Simulation summary

formula	symmetry	system	method	remark	result
H-covered 4H-SiC(000-1)	-	reaction NH3(g) + H* → NH2* + H2(g) (exchange with a surface group; the two bonds swap partners) at a surface C atom, 0.98 nm² cell	HSE06-D3(BJ)//r2SCAN+rVV10 with a ωB97M-V cluster correction	not checked against measurements	E<sub>ads</sub> of the unreacted molecule (negative = bound) -0.14 eV; reaction energy from separated reactants to separated products 1.26 eV; energy change from separated reactants to products still adsorbed on the surface 1.20 eV; desorption energy of the volatile product 0.06 eV
the reaction SiF4* → SiF3* + F* on Si-terminated PtSi(011) (axes b < a < c)	-	-	r2SCAN+rVV10//rev-vdW-DF2	not checked against measurements	energy of reaction with all species adsorbed separately -1.30 eV
AlN(10-10), with one NH2 on each top Al and one H on each top N	-	C atom (in CH3Al; bonded to 3 H and Al) of the adsorbed product of the step N-H* + N-AlMe2* → (N)2AlMe* + CH4 (earlier: AlMe3 monomer binds at N-H and loses Me as CH4), coverage 1.08 per nm²	PBEsol ΔSCF on r2SCAN+rVV10 geometries	not checked against measurements; the product may have lower forms	C 1s core-level shift (CLS) referenced to C coordinated by 3 H and Al in the free AlMe3 molecule -1.56 eV
gas-phase reaction TaO(NEt2)3 → TaO(NEt2)2 + NEt2	-	-	a collision-limit estimate on r2SCAN-D4//PBE0-D3(BJ)	not checked against measurements	upper-bound log10 k(p→∞) at 200 °C, with k in s⁻¹ -18.1; upper-bound log10 k(p→∞) at 300 °C, with k in s⁻¹ -11.3; upper-bound log10 k(p→∞) at 400 °C, with k in s⁻¹ -6.5
HfCp2Me2 adsorbed on bare TiN(100)	-	coverage 0.86 per nm², intact	r2SCAN+rVV10	the program warned about an electronic state	Bader charge on the adsorbate (net, positive for electron loss) -0.06 e; adsorbate-induced work-function shift, Δφ -0.77 eV
methyl-terminated amorphous SiO<sub>2</sub> with residual OH (2.8 Si-CH<sub>3</sub> and 1.4 OH per nm²), a model of SiOCH	-	isopropanol adsorbed, 1.45 nm² cell, gas at 10 Pa	transition-state theory on ωB97M-V//r2SCAN+rVV10	not checked against measurements; one patch of a glass that a learned potential made; the slab may have a lower form	common logarithm of the fraction of sites occupied by the intact molecule at equilibrium at 250 °C, disregarding reactions -5.4
bare NiAl(110) slab	-	reaction MoO2Cl2 → MoO2Cl* + Cl*, 0.92 nm² cell	rev-vdW-DF2//r2SCAN+rVV10	not checked against measurements	reaction energy to the adsorbed products, relative to the separated reactants -2.32 eV
CuAl<sub>2</sub>	I4/mcm	free-standing 1 nm diameter [100] nanowire, 33 atoms per repeat, as Al22Cu11, 300 K, current along the wire	RPBE on rescaled r2SCAN geometries	not checked against measurements; partly reconstructed from the ideal cut	ballistic quantum conductance at ΔE<sub>F</sub> = -0.2 eV 5.83 G₀; ballistic quantum conductance at ΔE<sub>F</sub> = -0.1 eV 5.78 G₀; ballistic quantum conductance at ΔE<sub>F</sub> = +0.1 eV 4.11 G₀; ballistic quantum conductance at ΔE<sub>F</sub> = +0.2 eV 3.92 G₀
low-density amorphous structure of InGaZnO<sub>4</sub> at 5.53 grams per cubic centimetre	-	O atom (of a hydroxyl; neighbours Zn at 1.96 Å (which has 5 O), In at 2.14 Å (5 O); H at 0.987 Å; 0.99 Å from the defect) at interstitial H (charge -1; as a hydroxyl; nearest metals Zn at 2.3 Å, In at 2.6 Å, Zn at 2.9 Å, In at 2.9 Å and Ga at 2.9 Å)	r2SCAN ΔSCF	a learned potential made the glass; metals trap two of the electrons, and in HSE06 such forms are almost never as stable as charge +1; without the cell's charged background, about 0.2 eV higher per unit of positive charge	ΔBE(O 1s) relative to the O mean in the defect-free film 0.67 eV
hydroxylated monoclinic ZrO2(-111), with 4.5 bridging OH per nm²	-	surface O atom (bonded to 3 Zr, and to Si of the adsorbate; 0.8 Å below the adsorbate-free surface's top heavy atom) beside reacted SiHCl3 (split into Cl2HSi (on O and Zr) and Cl (on Zr)), coverage 0.75 per nm²	PBEsol ΔSCF on r2SCAN+rVV10 geometries	its lab check passed, but had no case like this; other products may be lower	O 1s XPS peak position on a binding-energy scale zeroed at the adsorbate-free surface's vacuum level and calibrated with one measured line 535.45 eV; O 1s core-level shift with respect to the substrate line 0.62 eV
Si–Ge bond cleavage in SiH<sub>3</sub>-GeH<sub>3</sub> (a cluster model of SiGe) by F⁻ in aqueous solution	-	3 further explicit waters, etchant at 1 mol/L, associative path	ωB97M-V/SMD//B3LYP-D4	this method missed its lab check; the change with temperature is unreliable; ωB97M-V's barriers for Ge and SiGe are far above those from measured etch rates	maximum Gibbs energy rise from the reactants or any minimum to a later transition state at 80 °C 81.5 kJ/mol; decadic logarithm of the Eyring–Polanyi rate per bond in s⁻¹ at 80 °C with etchant at 1 mol dm⁻³ 0.8
LuRh<sub>3</sub>C	Pm-3m	r2SCAN structure	r2SCAN	-	ballistic conductance per unit area across the (001) plane 0.0776 ×10¹⁵ S/m²; ballistic conductance per unit area across the (110) plane 0.0685 ×10¹⁵ S/m²; ballistic conductance per unit area across the (111) plane 0.0686 ×10¹⁵ S/m²
chlorinated m-HfO<sub>2</sub>(-111) (2.3 terminal Cl/nm², 6.9 bridging Cl/nm²)	-	1.31 nm² cell	r2SCAN+rVV10	includes the strain of a crowded layer	HOMO level of the slab relative to vacuum -7.85 eV; lowest unoccupied level of the slab relative to vacuum -4.20 eV
diamond (C)	-	selenium at a substitutional site, charge +2	r2SCAN	such values missed their lab check	initial-state C 1s core-level shift (CLS) in binding energy vs. pristine bulk, mean over 4 atoms 1.8 Å from the defect centre 2.79 eV; initial-state C 1s core-level shift (CLS) in binding energy vs. pristine bulk, mean over 11 atoms 2.6 Å from the defect centre 1.97 eV
gas-phase negative ion formation via e⁻ + AcOH → CH<sub>2</sub>C(O)OH⁻ + H	-	parent molecule: acetic acid	PBE0-D3(BJ)//ωB97X-D3(BJ)	not checked against measurements	minimum energy thermochemically required for the reaction at 0 K 2.40 eV
O in-diffusion at Al/Rh-terminated RhAl(110)	-	the most weakly bound atom of an adsorbed layer of 5.3 O atoms/nm² (4 per cell), with the others left on the surface, from its most stable site up to 2.15 Å deep to that 2.15 to 4.3 Å deep	RPBE + harmonic transition-state theory on rescaled rev-vdW-DF2 geometries and vibrations	not checked against measurements	log₁₀[k(200 °C)/s⁻¹] -2.4; log₁₀[k(300 °C)/s⁻¹] 0.3; log₁₀[k(400 °C)/s⁻¹] 2.1
bare Ru(0001) slab	-	reaction NiCp2 → Ni(C5H5)* + C5H5* (NiCp2 = bis(cyclopentadienyl)nickel), 1.01 nm² cell	optB88-vdW//r2SCAN+rVV10	not checked against measurements	annealed-surface reaction energy, separated reactants to adsorbed products -3.94 eV
TiSi<sub>2</sub>	Fddd	helium hopping between interstitial positions, with a the shortest axis and c the longest, in the slowest direction, along [010]	RPBE + harmonic transition-state theory on rescaled r2SCAN geometries and vibrations	not checked against measurements; most of the impurity would be trapped at vacancies, so a measured diffusivity would be lower	log₁₀[D(100 °C)/(m² s⁻¹)] -9.5; log₁₀[D(400 °C)/(m² s⁻¹)] -8.3; log₁₀[D(800 °C)/(m² s⁻¹)] -7.8; Arrhenius activation energy E<sub>a</sub> of diffusion at 400 °C 0.19 eV; log₁₀ of the diffusivity prefactor in m²/s at 400 °C -6.9
adsorbed TiCl<sub>4</sub> + adsorbed H → adsorbed TiCl<sub>3</sub> + adsorbed HCl on Al-terminated Al<sub>3</sub>Ti(110)	-	-	rev-vdW-DF2	-	d<sub>TS</sub>(Ti-Cl), breaking bond 2.94 Å; Cl-H bond length in the transition state (forming bond) 1.36 Å; magnitude of the imaginary frequency at the transition state in the rigid-slab approximation 43 1/cm; Q<sub>ads</sub>^TS (Bader, net) -1.23 e; ZPE correction to the forward barrier -0.04 eV
reaction Ru(chd)(CO)* → Ru(CO)* + chd* on Al-terminated RuAl(100)	-	chd: 1,3-cyclohexadiene	optB88-vdW//rev-vdW-DF2	this method puts whole depositions too far uphill	energy of reaction with all species adsorbed separately 0.46 eV
the gas-phase dissociative electron attachment e⁻ + TaCl2(NMe2) → TaCl(NMe2)⁻ + Cl	-	-	B2GP-PLYP-D3(BJ)//ωB97X-D3(BJ)	not checked against measurements; a ground state's spin is unsure	minimum energy thermochemically required for the reaction at 0 K 4.21 eV
amorphous mixed oxide of indium, gallium and zinc in the atomic proportions 1:3:6	-	Ga atom (neighbours O at 1.83, 1.83 and 1.86 Å; H at 1.63 Å; nearest metal Zn at 3.02 Å; 1.63 Å from the defect) at an O vacancy holding one H (charge +1; as H on metal; the missing O was bonded to 1 Ga and 2 Zn; nearest metals Ga at 1.8 Å, Zn at 1.9 Å, Zn at 2.3 Å, Zn at 2.6 Å and Ga at 3.3 Å)	r2SCAN	such values missed their lab check; a learned potential made the glass	⁷¹Ga quadrupole coupling constant (C_Q) -7.7 MHz; electric field gradient asymmetry parameter 0.40
amorphous InGaO_x (In/Ga = 1/2)	-	Ga atom (neighbours O at 1.84, 1.85, 1.86 and 1.88 Å; nearest metal Ga at 2.87 Å; 2.15 Å from the defect) at an O vacancy (charge +2; the missing O was bonded to 4 Ga; nearest metals Ga at 2.1 Å, Ga at 2.1 Å, Ga at 2.1 Å, Ga at 2.2 Å and Ga at 3.3 Å)	HSE06 ΔSCF on r2SCAN geometries	not checked against measurements; a learned potential made the glass; without the cell's charged background, about 0.2 eV higher per unit of positive charge	ΔBE(Ga 2p) relative to the Ga mean in the defect-free film 0.70 eV
gaseous InMe2(nPr)	-	-	PBE0-D3(BJ)	-	shortest In-C bond length (center to ligand) 2.168 Å; longest In–C distance from central atom to ligand 2.177 Å; IAO atomic charge at the In center 0.97 e; QTAIM charge on the central In 1.22 e
Nb<sub>4</sub>F<sub>20</sub>(s) → Nb<sub>4</sub>F<sub>20</sub>(g)	-	molecular crystal, space group C2/m, 1 formula unit per primitive cell	PBE0-D4//rev-vdW-DF2	the same calculation in rev-vdW-DF2 missed its lab check on differences between like compounds	energy of sublimation in the static-lattice approximation 98.5 kJ/mol; sublimation enthalpy ΔH<sub>sub</sub> at 298 K 93.9 kJ/mol; static sublimation energy (D4 dispersion term only) 107.5 kJ/mol
amorphous Ga2O3	-	Ga atom (neighbours O at 1.88, 1.89, 1.95, 1.98 and 2.04 Å; nearest metal Ga at 2.84 Å; 3.56 Å from the defect) at an O vacancy (charge +1; the missing O was bonded to 3 Ga; nearest metals Ga at 1.8 Å, Ga at 1.8 Å, Ga at 1.9 Å, Ga at 3.4 Å and Ga at 3.5 Å)	HSE06 on r2SCAN geometries	not checked against measurements; a learned potential made the glass; this method's Ga and In couplings were 30 to 70% too small in two measured radicals; the isotropic part lacks core polarization; this form is never the stable one in HSE06	isotropic hyperfine parameter for ⁶⁹Ga 30.9 MHz; ⁶⁹Ga hyperfine tensor eigenvalue closest to zero 28.8 MHz; ⁶⁹Ga HFC tensor principal value of intermediate magnitude 29.1 MHz; ⁶⁹Ga HFC tensor principal value of greatest magnitude 34.7 MHz
SiHCl3 adsorbed on Ir(111)	-	-	rev-vdW-DF2	this method missed its lab check; some starts fell apart, so it may be short-lived	adsorption energy, with more negative values meaning stronger binding -0.46 eV; ΔE<sub>f</sub> (vs. HCl(g), SiH<sub>4</sub>(g), H<sub>2</sub>(g)) -2.88 eV
Ca<sub>5</sub>Pb<sub>3</sub>	P6<sub>3</sub>/mcm	r2SCAN structure	PBEsol + Boltzmann transport with a constant mean free path	the same calculation in r2SCAN missed its lab check; so anisotropic that a polycrystal's value can lie far from the mean	apparent carrier conc. n<sub>Hall</sub> at 295 K (from magnitude of avg. R<sub>H</sub>) 0.676 ×10²² cm⁻³; 295 K Hall mobility per nm of MFP 2.65 cm²/Vs
HfSiO<sub>4</sub>	I4<sub>1</sub>/amd	silicon vacancy, charge -2, spin 1, about C2 symmetry, nucleus: Si with 4 O at 1.62 to 1.63 Å, 3.4 Å from the atom with the most spin, mean of 2 alike	PBEsol on HSE06 geometries	this charge is never the stable one	Voronoi atomic spin population ρ 0.000 electrons
the gas-phase dissociative ionization e⁻ + TiCpF → TiF⁺ + Cp + 2 e⁻	-	-	ωB97M-V//ωB97X-D3(BJ)	not checked against measurements; unsure, as CCSD(T) disagrees	minimum energy thermochemically required for the reaction at 0 K 11.22 eV
clean (100) surface of NiO	-	reaction Ni* + Al(CH3)3(g) → [1 Al in Ni's place, with 1 CH3 adsorbed]* + Ni(CH3)2(g) at a top Ni atom (originally bonded to 5 O), 1.38 nm² cell	ωB97M-V//r2SCAN+rVV10	not checked against measurements; another spin state is close in energy	ΔE of the conversion reaction -0.21 eV
cubic Y<sub>2</sub>O<sub>3</sub>	Ia-3	fluorine-on-oxygen substitution complexed with a hydrogen interstitial, charge 0	r2SCAN	such values missed their lab check	O 1s BE shift vs. defect-free bulk in the initial-state approximation (single atom 4.5 Å from the defect centre, higher-valued of 2 environments at this distance) 0.17 eV; initial-state O 1s core-level shift (CLS) in binding energy vs. pristine bulk, mean over 2 atoms 5.6 Å from the defect centre 0.20 eV; initial-state ΔBE(O 1s) vs. defect-free crystal (single atom at r = 6.0 Å from defect center) 0.17 eV